Computed values

NiCu3 in #166 was studied in r²SCAN, where its plasma frequency equals 6.98 eV, its rms Fermi velocity equals 6.97 ×10⁵ m/s, its resistivity times mean free path equals 7.45 ×10⁻¹⁶ Ω m², its lowest plasma frequency equals 6.50 eV, its highest plasma frequency equals 7.20 eV and its resistivity times mean free path along best axis equals 6.78 ×10⁻¹⁶ Ω m².
Ba6MgGa in #139 was studied in r²SCAN, where its plasma frequency equals 1.33 eV, its rms Fermi velocity equals 2.41 ×10⁵ m/s, its resistivity times mean free path equals 72.9 ×10⁻¹⁶ Ω m², its lowest plasma frequency equals 0.54 eV, its highest plasma frequency equals 1.59 eV and its resistivity times mean free path along best axis equals 52.7 ×10⁻¹⁶ Ω m².
Sc2Rh3Sn in P-3m1 was studied in r²SCAN, where its plasma frequency equals 3.78 eV, its rms Fermi velocity equals 3.58 ×10⁵ m/s, its resistivity times mean free path equals 14.6 ×10⁻¹⁶ Ω m², its lowest plasma frequency equals 3.60 eV, its highest plasma frequency equals 4.11 eV and its resistivity times mean free path along best axis equals 11.7 ×10⁻¹⁶ Ω m².
Within r²SCAN, Ba2Zn5Sn3 in #72 is found to have a plasma frequency of 3.30 eV, a rms Fermi velocity of 5.39 ×10⁵ m/s, a resistivity times mean free path of 27.4 ×10⁻¹⁶ Ω m², a lowest plasma frequency of 2.78 eV, a highest plasma frequency of 3.79 eV and a resistivity times mean free path along best axis of 22.9 ×10⁻¹⁶ Ω m².
Within r²SCAN, PaCo5P2 in Immm is found to have a plasma frequency of 2.24 eV, a rms Fermi velocity of 2.26 ×10⁵ m/s, a resistivity times mean free path of 24.4 ×10⁻¹⁶ Ω m², a lowest plasma frequency of 2.04 eV, a highest plasma frequency of 2.59 eV and a resistivity times mean free path along best axis of 19.2 ×10⁻¹⁶ Ω m².
YRh4Sn in F-43m was studied in r²SCAN, where its plasma frequency equals 3.41 eV, its rms Fermi velocity equals 3.10 ×10⁵ m/s and its resistivity times mean free path equals 15.3 ×10⁻¹⁶ Ω m².
Zr2NiRh in #11 was studied in r²SCAN, where its plasma frequency equals 3.92 eV, its rms Fermi velocity equals 3.69 ×10⁵ m/s, its resistivity times mean free path equals 12.8 ×10⁻¹⁶ Ω m², its lowest plasma frequency equals 3.54 eV, its highest plasma frequency equals 4.16 eV and its resistivity times mean free path along best axis equals 12.0 ×10⁻¹⁶ Ω m².
Fe2RuGe in #47 was studied in r²SCAN, where its plasma frequency equals 3.90 eV, its rms Fermi velocity equals 4.06 ×10⁵ m/s, its resistivity times mean free path equals 14.6 ×10⁻¹⁶ Ω m², its lowest plasma frequency equals 1.20 eV, its highest plasma frequency equals 4.99 eV and its resistivity times mean free path along best axis equals 10.1 ×10⁻¹⁶ Ω m².